Task: estimate the B3LYP-D4/C-PCM result for the intermediate in the aqueous cleavage of the Ga-O bond of Ga(OH)2(H2O)-OZn(OH)(H2O)2 (a cluster model of an oxide of In, Ga, Zn or Sn, such as IGZO or ITO) by HF (3 further explicit waters, etchant at 1 mol/L, a path on which the metal first binds the new group; at this point: with the bond whole and a new group other than water on the metal).
Answer: length of the new Ga-F bond 2.024 Å and ∠(new ligand–central atom–leaving group) 86 °